| formula | space group | case | theory | remark | computed lowest direct bandgap [eV] | observed |
|---|---|---|---|---|---|---|
| HfLi8O6 | R-3 | +2% isotropic strain within the (0001) plane | HSE06@PBE | - | 6.887 | - |
| MgO2Sn | Imma | under uniaxial strain of -3.6% in the [010] direction, other dimensions fixed | r²SCAN+D3(BJ) | - | 1.857 | - |
| Au2KLiS2 | Amm2 | +1.6% isotropic strain within the (001) plane | HSE06@PBE | - | 2.990 | - |
| cubic perovskite AlLaO3 | - | [111] axis strained uniaxially by +0.8% | HSE06@PBE | - | 5.305 | unstrained AlLaO3 (perovskite, R-3c): band gap 5.6 eV |
| STeW | P-3m1 | -1.5% isotropic strain within the (0001) plane | GW (G0W0 from PBE) | - | 1.879 | - |
| ordered Sn0.5Ge0.5Se | Pmn21 | - | WC | - | 0.767 | - |
| GeSi3O8 | C2 | -0.8% uniaxial strain along [100] | HSE06@PBE | - | 6.557 | - |
| Pb5SSeTe3 | I4mm | - | HSE06 hybrid DFT | - | 0.912 | - |
| ordered W0.5Mo0.5S2 | P-6m2 | (0001) biaxial strain, ε∥ = +2.4%, ε⊥ = 0 | GFN1-xTB (tight binding) | doubtful: it relaxed to a cell whose proportions differ from the given one's by over 8% | 0.853 | unstrained W0.5Mo0.5S2 (alloy, P63/mmc): smallest direct gap 1.86 eV (300 K, A exciton transition energy, exciton binding not added) |
| BeS2Zn | P3m1 | - | PBE+D3(BJ) | - | 3.104 | - |
| ordered Ge0.5Si0.5O2 | C2/m | - | HSE06@PBE | - | 4.951 | - |
| C2NbSb | - | 2D slab, +2.4% in-plane uniaxial strain perpendicular to the shortest lattice vector | HSE06@PBE | - | 2.271 | - |